We ran PBEsol on Cu5Rh3 [Cmmm, #65] and found that its heat of formation is 0.11 eV/atom.
When AgNiSe3 [C2/m, #12] is calculated with MACE-MPA-0 (machine-learned potential), the heat of formation is -0.15 eV/atom.
We ran PET-OMat-S (machine-learned potential) on Al2CoPt6 [Fmmm, #69] and found that its heat of formation is -0.58 eV/atom.
When Mo2As3 [C2/m] is calculated with r2SCAN, the heat of formation is -0.31 eV/atom.
When Sc2FeSi2 [C2/m] is calculated with MACE-MPA-0 (machine-learned potential), the heat of formation is -0.78 eV/atom.
We ran HSE06 on CoPtNi2SiGe [Imm2] (remark: doubtful: it includes the strain energy of another functional's geometry) and found that its heat of formation is -0.33 eV/atom.
We ran HSE06 on monoclinic tungstia [P21/c, #14] (remark: doubtful) and found that its heat of formation is -2.12 eV/atom. Experiment gives it a formation enthalpy of -200.8 kcal/mol, or -2.177 eV/atom (yellow, 298 K).
When Ta2Ti2Mo5 [Fmm2] is calculated with LDA (remark: doubtful: it includes the strain energy of another functional's geometry), the heat of formation is -0.11 eV/atom.